tetragonal MnHf(AsO4)2 (I-4m2); r2SCAN+U; first-order pressure coefficient of the electronic gap -16.9 meV/GPa; calculated V(dE_g/dV) 2.73 eV; calculated direct-gap volume deformation potential a_V 2.74 eV; volume scaling exponent of the magnetic moment 0.05; incompressibility K 161 GPa
orthorhombic strontium indium sulfide (Cccm); r2SCAN+rVV10; first-order pressure coefficient of the electronic gap 30.1 meV/GPa; calculated V(dE_g/dV) -1.13 eV; calculated direct-gap volume deformation potential a_V -1.30 eV; incompressibility K 37.6 GPa
orthorhombic BaCo(PO4)F (P2_12_12_1); r2SCAN+U; first-order pressure coefficient of the electronic gap -5.7 meV/GPa; calculated V(dE_g/dV) 0.44 eV; calculated direct-gap volume deformation potential a_V 0.29 eV; volume scaling exponent of the magnetic moment 0.03; incompressibility K 76.1 GPa
ZnGeSe2 (R3m); r2SCAN+rVV10; first-order pressure coefficient of the electronic gap -35.1 meV/GPa; calculated V(dE_g/dV) 1.69 eV; calculated direct-gap volume deformation potential a_V 0.73 eV; incompressibility K 48.2 GPa
tetragonal K2NaCrO4 (I-4); r2SCAN+U; first-order pressure coefficient of the electronic gap 4.2 meV/GPa; calculated V(dE_g/dV) -0.16 eV; calculated direct-gap volume deformation potential a_V -0.55 eV; volume scaling exponent of the magnetic moment 0.12; incompressibility K 38.7 GPa
orthorhombic Cu2SiSe2S (Cmc2_1); r²SCAN; first-order pressure coefficient of the electronic gap 62.5 meV/GPa; calculated V(dE_g/dV) -4.80 eV; calculated direct-gap volume deformation potential a_V -4.87 eV; incompressibility K 76.8 GPa
triclinic NaZnHP2O7 (P-1); r²SCAN; first-order pressure coefficient of the electronic gap 66.4 meV/GPa; calculated V(dE_g/dV) -4.27 eV; calculated direct-gap volume deformation potential a_V -4.56 eV; incompressibility K 64.2 GPa
orthorhombic BaCuScSe3 (Cmcm); r²SCAN; first-order pressure coefficient of the electronic gap -17.7 meV/GPa; calculated V(dE_g/dV) 0.97 eV; calculated direct-gap volume deformation potential a_V 0.04 eV; incompressibility K 54.8 GPa
cubic scandium chromite (P2_13); r2SCAN+U; first-order pressure coefficient of the electronic gap 4.6 meV/GPa; calculated V(dE_g/dV) -0.94 eV; volume scaling exponent of the magnetic moment 0.28; incompressibility K 203 GPa
rhombohedral Sr3SmRhO6 (R-3c); r²SCAN (remark: 4f levels left out); first-order pressure coefficient of the electronic gap 13.0 meV/GPa; calculated V(dE_g/dV) -1.49 eV; calculated direct-gap volume deformation potential a_V -1.66 eV; incompressibility K 115 GPa
monoclinic magnesium gallate (Cm); r²SCAN; first-order pressure coefficient of the electronic gap 40.8 meV/GPa; calculated V(dE_g/dV) -7.80 eV; calculated direct-gap volume deformation potential a_V -7.78 eV; incompressibility K 191 GPa; vs experiment: MgGa2O4 (spinel, Fd-3m): bulk modulus 192 GPa (single crystal, 298 K, calculated from measured stiffnesses)
In2SiO5 (Pnnm); r²SCAN; first-order pressure coefficient of the electronic gap 30.0 meV/GPa; calculated V(dE_g/dV) -3.27 eV; calculated direct-gap volume deformation potential a_V -3.93 eV; incompressibility K 109 GPa
orthorhombic SrSc2Te4 (Cmcm); r2SCAN+rVV10; first-order pressure coefficient of the electronic gap -70.3 meV/GPa; calculated V(dE_g/dV) 3.47 eV; calculated direct-gap volume deformation potential a_V 1.90 eV; incompressibility K 49.3 GPa
half-Heusler TiCoSb (F-43m); r²SCAN; first-order pressure coefficient of the electronic gap 9.0 meV/GPa; calculated V(dE_g/dV) -1.38 eV; calculated direct-gap volume deformation potential a_V -2.40 eV; incompressibility K 154 GPa
triclinic zirconium dibromide (P-1); r2SCAN+rVV10; first-order pressure coefficient of the electronic gap -42.4 meV/GPa; calculated V(dE_g/dV) 1.12 eV; calculated direct-gap volume deformation potential a_V 0.97 eV; volume scaling exponent of the magnetic moment 0.94; incompressibility K 26.5 GPa
monoclinic MnMoF5 (C2/c); r2SCAN+U; first-order pressure coefficient of the electronic gap -7.7 meV/GPa; calculated V(dE_g/dV) 0.51 eV; calculated direct-gap volume deformation potential a_V -2.05 eV; volume scaling exponent of the magnetic moment 0.06; incompressibility K 66.0 GPa